[HISS] normal near-interface C-C bond in model 4 of the polar-face SiO₂/4H-SiC stack, 1.1 Å into the 4H-SiC from interface 1, the Si face, (0001), of 4H-SiC against SiO2, total charge 0, reaction: C-C + H2 → C-H + H-C (remark: one path at one site in one model; not checked against measurements): activation energy of the forward reaction = 3.73 eV, reverse activation energy = 3.86 eV, reaction energy ΔE_r (E_FS − E_IS) = -0.13 eV
[HISS] •N≡Ga3 center near the interface of Si₃N₄ on GaN(1-100), 1.0 Å into the GaN from interface 2, total charge 0, reaction: N• + H2 → N-H + H (remark: one path at one site in one model; the start was held apart, and is no minimum; a doubtful saddle; no saddle lies above both ends; more than one step, with one saddle converged; not checked against measurements): activation energy of the forward reaction = 0.00 eV
[RPBE] O vacancy near the amorphous HfO₂/amorphous SiO₂ interface, 1.5 Å into the amorphous SiO2 from interface 1, total charge 0, reaction: the O vacancy + H2 → 2 H on its cations (remark: one path at one site in one model; the H2 is bound to the site; not checked against measurements): activation energy of the forward reaction = 0.20 eV, reverse activation energy = 0.77 eV, reaction energy ΔE_r (E_FS − E_IS) = -0.58 eV
[r²SCAN+rVV10] a regular Zn-O bond near the interface of amorphous Al2O3 on amorphous InGa3Zn2O8, 0.5 Å into the amorphous InGa3Zn2O8 from interface 2, total charge 0, reaction: among the atoms of Zn-O + H2O, a step that breaks O-Al, Al-O and O-H and forms In-O, O-Al and O-H (remark: one path at one site in one model; a more direct path may be much lower; not checked against measurements): activation energy of the forward reaction = 0.54 eV, reverse activation energy = 0.31 eV
[HISS] O vacancy near the amorphous HfO₂/amorphous InGaZn₄O₇ interface, 6.7 Å into the amorphous InGaZn4O7 from interface 1, total charge 0, reaction: the O vacancy + H2 → 2 H on its cations (remark: one path at one site in one model; not checked against measurements): activation energy of the forward reaction = 1.48 eV, reverse activation energy = 0.79 eV, reaction energy ΔE_r (E_FS − E_IS) = 0.69 eV
[HSE06] SiO₂ on (001) silicon (model 2), Si dangling bond (backed by three Si, a model of the Pb1 centre) near the interface, 1.1 Å into the Si from interface 2, total charge +1, reaction: Si-H + H in a bond of the channel → bare Si + H2 (remark: one path at one site in one model; an end point may not be fully relaxed; this method missed its lab check): activation energy of the forward reaction = 0.88 eV, reverse activation energy = 0.42 eV, reaction energy ΔE_r (E_FS − E_IS) = 0.46 eV
[r²SCAN] dangling bond on a Si atom back-bonded to two Si atoms and one Ge atom near the interface of nitrided SiO₂ with Si₀.₇₅Ge₀.₂₅(110) pseudomorphically strained to Si, 0.6 Å into the Si0.75Ge0.25 from interface 1, total charge 0, reaction: Si• + H2 → Si-H + H (remark: one path at one site in one model; the released atom ends up bonded, not free; the same calculation in HSE06 missed its lab check): activation energy of the forward reaction = 0.97 eV, reverse activation energy = 0.69 eV, reaction energy ΔE_r (E_FS − E_IS) = 0.28 eV
[HISS] an Al dangling bond (backed by three N) near the interface of Si3N4 on the polar faces of Al0.25Ga0.75N, 0.7 Å into the Al0.25Ga0.75N from interface 1, the metal face, (0001), of Al0.25Ga0.75N against Si3N4, total charge 0, reaction: among the atoms of Al-H + HF, a step that breaks Al-H and N-H and forms H-H (remark: one path at one site in one model; a more direct path may be much lower; not checked against measurements): activation energy of the forward reaction = 0.47 eV, reverse activation energy = 0.66 eV
[HSE06] regular Hf-O bond near the interface of HfO2/nitrided SiO2 on Si(001), 1.1 Å into the amorphous SiO2 from interface 2, the first interface of SiO2 with HfO2, total charge 0, reaction: Hf-O + H2O → Hf-OH + H-O (remark: one path at one site in one model; no saddle lies above both ends; not checked against measurements): activation energy of the forward reaction = 2.17 eV
[HISS] unsaturated bond on a Ge atom bonded to three other Ge atoms, close to the interface of GeO₂ on Ge(001), 0.9 Å into the Ge from interface 1, total charge -1, reaction: Ge-H + H in a bond of the channel → bare Ge + H2 (remark: one path at one site in one model; the bonds that change differ from those named; not checked against measurements): activation energy of the forward reaction = 0.67 eV, reverse activation energy = 1.75 eV, reaction energy ΔE_r (E_FS − E_IS) = -1.08 eV
[HISS] regular silicon–oxygen bond near the interface of amorphous SiO₂ deposited on amorphous InGaZnO₄ (model 2), 2.1 Å into the amorphous SiO2 from interface 1, total charge 0, reaction: Si-O + NH3 → Si-NH2 + H-O (remark: one path at one site in one model; may include a change elsewhere in the stack; not checked against measurements): activation energy of the forward reaction = 1.96 eV, reverse activation energy = 1.28 eV, reaction energy ΔE_r (E_FS − E_IS) = 0.68 eV
[r²SCAN] N3≡Ga• dangling bond near the SiO₂/Al₀.₂₅Ga₀.₇₅N polar-face interfaces, 0.6 Å into the Al0.25Ga0.75N from interface 1, the metal face, (0001), of Al0.25Ga0.75N against SiO2, total charge 0, reaction: Ga• + HF → Ga-F + H (remark: one path at one site in one model; the released atom ends up bonded, not free; an end point may not be fully relaxed; a doubtful saddle; no saddle lies above both ends; more than one step, with one saddle converged; not checked against measurements): activation energy of the forward reaction = 0.00 eV
[r²SCAN+rVV10] As dangling bond with one As, one Ga and one In back-bond near the Al₂O₃/As-terminated In₀.₅Ga₀.₅As(001) interface, 1.4 Å into the In0.5Ga0.5As from interface 2, the lower As-terminated (001) face of In0.5Ga0.5As against Al2O3, total charge 0, reaction: among the atoms of As• + HCl, a step that breaks As-H and forms As-H (remark: one path at one site in one model; a more direct path may be much lower; not checked against measurements): activation energy of the forward reaction = 1.46 eV, reverse activation energy = 1.57 eV
[HSE06] N3≡Ga• dangling bond near the SiO₂/GaN polar-face interfaces, 0.7 Å into the GaN from interface 1, the Ga face, (0001), of GaN against SiO2, total charge 0, reaction: Ga• + H2O → Ga-OH + H (remark: one path at one site in one model; the dangling bond's spin starts on another atom; the released atom ends up bonded, not free; more than one step, with one saddle converged; not checked against measurements): activation energy of the forward reaction = 1.90 eV
[r²SCAN] O vacancy near the amorphous HfO₂/amorphous InGa₃Zn₂O₈ interface, 2.0 Å into the amorphous HfO2 from interface 2, total charge +1, reaction: H in the O vacancy → the vacancy + H on a nearby anion (remark: one path at one site in one model; may include a change elsewhere in the stack; not checked against measurements): activation energy of the forward reaction = 2.39 eV
[r²SCAN] near-interface regular oxygen atom, a-Al₂O₃ on a-InGaZnO₄, 0.6 Å into the amorphous Al2O3 from interface 1, total charge +1, reaction: O-H → H on another O, sought towards the channel's middle (remark: one path at one site in one model; not checked against measurements): activation energy of the forward reaction = 0.49 eV, reverse activation energy = 1.65 eV, reaction energy ΔE_r (E_FS − E_IS) = -1.16 eV
[RPBE] O vacancy near the amorphous Al₂O₃/amorphous In₃GaZn₂O₈ interface, 0.4 Å into the amorphous In3GaZn2O8 from interface 1, total charge 0, reaction: the O vacancy + H2 → 2 H on its cations (remark: one path at one site in one model; not checked against measurements): activation energy of the forward reaction = 0.68 eV, reverse activation energy = 0.97 eV, reaction energy ΔE_r (E_FS − E_IS) = -0.29 eV
[r²SCAN+rVV10] •N≡Ga3 center near the interface of HfO₂ on GaN(0001), 1.1 Å into the GaN from interface 2, the N face, (000-1), of GaN against HfO2, total charge 0, reaction: N• + H2 → N-H + H (remark: one path at one site in one model; the start is hardly a minimum; the released atom ends up bonded, not free; not checked against measurements): activation energy of the forward reaction = 0.01 eV, reaction energy ΔE_r (E_FS − E_IS) = -0.94 eV
[HSE06] regular Si-O bond near the a-La₂O₃/a-SiO₂ interface, 2.7 Å into the amorphous SiO2 from interface 1, total charge 0, reaction: Si-O + H2O → Si-OH + H-O (remark: one path at one site in one model; more than one step, with one saddle converged; not checked against measurements): activation energy of the forward reaction = 0.06 eV, reverse activation energy = 1.77 eV
[HISS] an N vacancy near the interface of Al2O3 on Al0.25Ga0.75N(0001), 1.5 Å into the Al0.25Ga0.75N from interface 1, the Ga face, (0001), of Al0.25Ga0.75N against Al2O3, total charge +1, reaction: the N vacancy + H2 → 2 H on its cations (remark: one path at one site in one model; the H2 is bound to the site; the start is hardly a minimum; not checked against measurements): activation energy of the forward reaction = 0.04 eV, reaction energy ΔE_r (E_FS − E_IS) = -1.91 eV